| Compound | Case | Functional | Remark | Transition level above valence band of monolayer WS2 (0/-1) [eV] |
|---|---|---|---|---|
| S vacancy near the interface of amorphous HfO2 on single-layer WS2 | 1.5 Å into monolayer WS2 from interface 2, site bonded to 3 W | r2SCAN+rVV10 | one site in one model; the same calculation in HSE06 missed its lab check | 1.35 |